DFT results

[HSE06] layered perovskite TiLaLiO4: computed direct band gap = 4.16 eV, computed band gap with SOC = 4.05 eV, ρ_calc = 5.01 g/cm3, E_hull (compound itself excluded from the hull) = 25 meV per atom
[r²SCAN] Ga2Fe5Si (#139): net spin moment = 0.00 μB per atom
[r²SCAN] Ag16Cu8NiO32P7 (#1): atomic volume = 12.8 Å³ per atom
[r²SCAN] AlGd3O (#221), (221) slab: surface energy σ = 1.22 J m⁻²
[r²SCAN] Ag2SiO3 (#19), neutral oxygen vacancy defect, O-rich: ΔEf = 3.59 eV
[r²SCAN] Al4FeY2Ge2 (#139): equilibrium crystal shape (ECS) elongation = 1, flatness of the equilibrium crystal habit = 1.48, fractional area of the dominant set of symmetry-equivalent faces on the Wulff polyhedron = 40 %, average surface energy of the equilibrium crystal shape = 1.16 J m⁻², ΔEf (5 nm particle) = -0.404 eV per atom, equilibrium morphology sphericity = 0.88
[PBEsol] MoB-type WB: net spin moment = 0.00 μB per atom
[r²SCAN] Fe2Co5Ge (Pbam), (120) surface: surface energy σ = 2.25 J m⁻²
[r²SCAN] BiAu4P10 (#160): heat of formation = -0.09 eV per atom
[r²SCAN+rVV10] ZnKRbI4 (#11): ρ_calc = 4.01 g/cm3, E_hull (compound itself excluded from the hull) = 0 meV per atom, crystal binding energy relative to isolated atoms = 2.61 eV per atom
[HSE06] AlScO3 perovskite (#62): heat of formation = -3.42 eV per atom
[r²SCAN] Sr4GeN4 (#15): atomic volume = 18.2 Å³ per atom